First-principles data

We ran r2SCAN+rVV10 on the BiCa₂ (001) surface in I4/mmm (Ca termination above Bi, from the bulk band edges) and found that its valence band maximum below the vacuum level is 2.7 eV.

We ran HSE06 hybrid DFT on the double perovskite MnMoO₆Sr₂ (001) surface in P2₁/c (O termination above 2 Sr, from the bulk band edges) and found that its valence band maximum below the vacuum level is 3.7 eV.

When the BaBi₂S₄ (001) surface in Cmcm (S termination above Bi, from the bulk band edges) is calculated with HSE06 hybrid DFT, the valence band maximum below the vacuum level is 5.9 eV.

We ran HSE06 hybrid DFT on the ordered SrTe₀.₂Se₀.₈ (310) surface in I4/m (Sr termination above Sr₃TeSe₄, from the bulk band edges) and found that its valence band maximum below the vacuum level is 5.0 eV.

We ran HSE06 hybrid DFT on the cubic perovskite CsF₃Hg (100) surface (HgF₂ termination above CsF, from the bulk band edges) and found that its valence band maximum below the vacuum level is 6.9 eV.

When the HN₂P (001) surface in P2₁2₁2₁ (N termination above H, from the bulk band edges) is calculated with HSE06 hybrid DFT, the valence band maximum below the vacuum level is 8.3 eV.

We ran HSE06 hybrid DFT on the FeNiO₅P (010) surface in Pnma (a half-occupied layer of Ni termination above O, from the bulk band edges) and found that its valence band maximum below the vacuum level is 7.7 eV.

When the (100) surface of HgCd2S3 in Cmc21 (ending in HgS over CdS, from the bulk band edges) is calculated with r2SCAN+rVV10, the valence band maximum below the vacuum level is 5.6 eV.

We ran r2SCAN+rVV10 on the AgBSe₂ (1̄11) surface in P1̄ (Ag termination above Se, from the bulk band edges) and found that its valence band maximum below the vacuum level is 5.4 eV.

When the BaBi₂O₄ (001) surface in C2/m (O termination above BaBi, from the bulk band edges) is calculated with HSE06 hybrid DFT, the valence band maximum below the vacuum level is 5.3 eV.

We ran HSE06 hybrid DFT on the (103) surface of Ba2Ag2NiO2Se2 in I4/mmm (ending in half a plane of OSe2 over BaAg, from the bulk band edges) and found that its valence band maximum below the vacuum level is 5.0 eV.

When the Cl₄Na₂Ti (011) surface in Pbam (NaCl termination above Cl, from the bulk band edges) is calculated with r2SCAN+U, the valence band maximum below the vacuum level is 4.4 eV.

We ran r2SCAN meta-GGA on the F₇SrTa (101̄) surface in P2₁/m (F termination above 2 F, from the bulk band edges) and found that its valence band maximum below the vacuum level is 10.0 eV.

We ran HSE06 hybrid DFT on the Ga₂GeO₅ (101) surface in Pnnm (O termination above O and GaGe, from the bulk band edges) and found that its valence band maximum below the vacuum level is 8.9 eV.

We ran r2SCAN+U on the CrO₃Y (001) surface in Pnma (O termination above 2 O and Y, from the bulk band edges) and found that its valence band maximum below the vacuum level is 4.9 eV.

When the (100) surface of Ca3AlP3 in Pnma (ending in P over Ca, from the bulk band edges) is calculated with r2SCAN meta-GGA, the valence band maximum below the vacuum level is 3.5 eV.

When the ordered GeTe₀.₈₇₅Se₀.₁₂₅ (112̄0) surface in R3m (Ge₄Te₃Se termination above Ge, from the bulk band edges) is calculated with HSE06 hybrid DFT, the valence band maximum below the vacuum level is 4.8 eV.

We ran r2SCAN+U on the MnNbO₄ (100) surface in C2/m (O termination above Nb, from the bulk band edges) and found that its valence band maximum below the vacuum level is 8.1 eV.

We ran HSE06 hybrid DFT on the (111) surface of La3Os2O10 in C2/m (ending in half a plane of O over O, O, La, OsO, O and O, from the bulk band edges) and found that its valence band maximum below the vacuum level is 5.8 eV.

We ran HSE06 hybrid DFT on the CoO₃Ti (0001) surface in R3̄ (Co termination above 3 O, from the bulk band edges) and found that its valence band maximum below the vacuum level is 5.8 eV.

When the clinopyroxene CaMnO₆Si₂ (111̄) surface (CaO termination above Si, from the bulk band edges) is calculated with r2SCAN+U, the valence band maximum below the vacuum level is 4.7 eV.

When the Cu₄NiS₇Si₂ (1̄11) surface in P1 (S termination above Cu and S, from the bulk band edges) is calculated with r2SCAN meta-GGA, the valence band maximum below the vacuum level is 5.8 eV.

When the ordered Mg₀.₇₅Zn₀.₂₅O (211) surface in P4̄3m (a half-occupied layer of Mg₂O₂ termination above MgZnO₂, from the bulk band edges) is calculated with r2SCAN meta-GGA, the valence band maximum below the vacuum level is 6.2 eV.

When the (101) surface of K2HgO2 in I4/mmm (ending in K over O, from the bulk band edges) is calculated with HSE06 hybrid DFT, the valence band maximum below the vacuum level is 4.1 eV.